Calculations on P42/nmc-phase ZrO2 whose cation sites are 6.25% Li and whose O sites are 4.69% vacant, the vacancies compensating the dopant (unstressed, disorder represented by a single Zr30Li2O61 quasirandom cell) with HSE (remark: the same calculation in r2SCAN+rVV10 missed its lab check; the tetragonal cell is distorted, and is tetragonal only on average; linear only in small fields) yield a direction-averaged clamped-strain static permittivity of 30.5, a lowest principal static dielectric constant at constant strain of 24.6, an intermediate principal value of the clamped static dielectric tensor of 28.5 and a highest principal static relative permittivity at constant strain of 38.4. With r²SCAN, we obtain for polar orthorhombic (Pca21) HfO2 with Sr on 6.25% of the cation sites and compensating vacancies on 3.12% of the O sites ((001) film at 0% biaxial strain, one quasi-random Hf30Sr2O62 cell) (remark: not checked against measurements) a direction-averaged clamped-strain static permittivity of 22.0, an εzz^S (static, z along the film normal) of 23.2, a mean optical dielectric constant of 4.60, an εa at fixed strain (static, long axis) of 20.3, a κ along b (static, fixed strain) of 22.4 and a static k value along the polar c axis at fixed strain of 23.2. Calculations on the tetragonal P42/nmc phase of Hf0.5Zr0.5O2 with Al (6.25% of cation sites) and Sc (6.25% of cation sites), charge-balanced by vacancies on 3.12% of the O sublattice (unstressed, disorder represented by a single Hf14Zr14Al2Sc2O62 quasirandom cell) with HSE (remark: the same calculation in r2SCAN+rVV10 missed its lab check; the tetragonal cell is distorted, and is tetragonal only on average; the cell is held, and may deform if free; linear only in small fields) yield a direction-averaged clamped-strain static permittivity of 35.7, a lowest principal static dielectric constant at constant strain of 22.0, an intermediate principal value of the clamped static dielectric tensor of 31.9 and a highest principal static relative permittivity at constant strain of 53.1. Calculations on cerium-substituted P21/c ZrO2 (6.25% of cation sites) with the dopants filling adjacent cation planes in turn, the planes stacked along the polar phase's b axis (Zr30Ce2O64 supercell, zero stress) with HSE yield a direction-averaged clamped-strain static permittivity of 20.1, a lowest principal static dielectric constant at constant strain of 17.1, an intermediate principal value of the clamped static dielectric tensor of 20.7 and a highest principal static relative permittivity at constant strain of 22.4.